Calculated properties

Calculations on an O atom (bonded to 3 In and 1 Zn; 2.43 Å from the defect) at an O vacancy with one H 4.2 Å away (charge +1; as H on metal; the missing O was bonded to 3 In and 1 Zn; the metals nearest to the vacant site are In at 2.0 Å, In at 2.3 Å, In at 2.5 Å, Zn at 2.6 Å and Zn at 2.6 Å) in amorphous In-Zn oxide (In:Zn = 1:1) with LAK on r2SCAN geometries (remark: such values missed their lab check; a learned potential made the glass) yield a ¹⁷O NMR quadrupolar coupling parameter C_Q of -2.48 MHz.
With HSE06 on r2SCAN geometries, we obtain for an O atom (bonded to 2 In and 1 Ga; 3.09 Å from the defect) at an O vacancy with one H 2.2 Å away (charge -1; as H on metal; the missing O was bonded to 1 In, 1 Ga and 1 Zn; the metals nearest to the vacant site are In at 1.6 Å, Ga at 1.7 Å, Zn at 2.5 Å, Zn at 2.7 Å and Ga at 3.7 Å) in amorphous InGaZnO4 (remark: such values missed their lab check; a learned potential made the glass; metals trap two of the electrons, and in HSE06 such forms are almost never as stable as charge +1) a ¹⁷O NMR quadrupolar coupling parameter C_Q of 5.08 MHz.
Calculations on an O atom (neighbours Ga at 1.91 Å (which has 3 O), In at 2.20 Å (6 O), In at 2.22 Å (5 O), In at 2.31 Å (6 O); 2.61 Å from the defect) at an O vacancy with one H 3.5 Å away (charge -1; as H on metal; the missing O was bonded to 2 In and 1 Ga; the metals nearest to the vacant site are In at 1.7 Å, In at 1.8 Å, In at 2.1 Å, In at 3.0 Å and In at 3.6 Å) in amorphous indium gallium zinc oxide with an atomic ratio of In:Ga:Zn = 4:1:1 with r²SCAN (remark: such values missed their lab check; a learned potential made the glass; it may ionize in a larger cell; metals trap two of the electrons, and in HSE06 such forms are almost never as stable as charge +1) yield a ¹⁷O NMR quadrupolar coupling parameter C_Q of -0.97 MHz and a η (EFG) of 0.64.
With LAK on r2SCAN geometries, we obtain for an O atom (neighbours Ga at 1.99 Å (which has 5 O), Ga at 2.04 Å (5 O), In at 2.13 Å (4 O), In at 2.20 Å (6 O); 2.48 Å from the defect) at interstitial H (charge -1; as H on metal; nearest metals Ga at 1.7 Å, In at 1.9 Å, Ga at 2.8 Å, Ga at 3.0 Å and Ga at 3.0 Å) in amorphous indium gallium zinc oxide with an atomic ratio of In:Ga:Zn = 2:3:1 (remark: such values missed their lab check; a learned potential made the glass; usually not the lowest form at this charge) a ¹⁷O NMR quadrupolar coupling parameter C_Q of 2.11 MHz and a η (EFG) of 0.81.
With r²SCAN, we obtain for an O atom (bonded to 4 In; 3.18 Å from the defect) at interstitial H (charge -1; as a hydroxyl; nearest metals In at 2.4 Å, In at 2.6 Å, In at 2.8 Å, In at 2.8 Å and In at 3.5 Å) in amorphous InGaO_x (In/Ga = 3/1) (remark: such values missed their lab check; a learned potential made the glass; it may ionize in a larger cell; metals trap two of the electrons, and in HSE06 such forms are almost never as stable as charge +1; includes a lasting rearrangement of the glass; the sign means little, as η is near 1) a ¹⁷O NMR quadrupolar coupling parameter C_Q of 1.38 MHz and a η (EFG) of 0.97.
With HSE06 on r2SCAN geometries, we obtain for an O atom (bonded to 2 In and 2 Ga; 2.54 Å from the defect) at interstitial H (charge +1; as a hydroxyl; nearest metals Ga at 2.3 Å, In at 2.7 Å, Ga at 3.1 Å, In at 3.3 Å and Ga at 3.3 Å) in amorphous In-Ga oxide (In:Ga = 1:2) (remark: such values missed their lab check; a learned potential made the glass) a ¹⁷O NMR quadrupolar coupling parameter C_Q of -1.68 MHz.
Calculations on an O atom (bonded to 2 Ga and 1 Zn at 1.87 to 1.94 Å) in amorphous indium gallium zinc oxide with an atomic ratio of In:Ga:Zn = 1:4:1 (non-defective cell, melt-quench realization 8) with HSE06 on r2SCAN geometries (remark: such values missed their lab check; a learned potential made the glass) yield a ¹⁷O NMR quadrupolar coupling parameter C_Q of 5.63 MHz.
Calculations on an O atom (bonded to 2 Ga and 1 Zn at 1.85 to 1.96 Å) in amorphous indium gallium zinc oxide with an atomic ratio of In:Ga:Zn = 1:2:1 (non-defective cell, melt-quench realization 8) with HSE06 on r2SCAN geometries (remark: such values missed their lab check; a learned potential made the glass) yield a ¹⁷O NMR quadrupolar coupling parameter C_Q of 5.73 MHz.